| Formula | Symmetry | Theory | Remark | Energy of formation [eV per atom] |
|---|---|---|---|---|
| NaAg2AlF6 | R-3 | MS-B86bl | - | -2.24 |
| AgAuSn | R-3m, No. 166 | DFT (r2SCAN) | - | -0.02 |
| Ni5Au | P4/mmm | DFT (LDA) | doubtful: it includes the strain energy of another functional's geometry | 0.12 |
| Cs2MgCl4 | I4/mmm, No. 139 | hybrid DFT (HSE06) | - | -2.08 |